Q: What does rev-vdW-DF2 give for cyclo[C(CH2O)CHCHCHCH] adsorbed on Pt(111)?
A: The shortest bond from adsorbate O to surface Pt is 2.01 Å, the shortest bond from adsorbate C to surface Pt is 2.10 Å, the O-C bond length within the adsorbate is 1.40 Å and the longest C-C bond length within the adsorbate is 1.51 Å.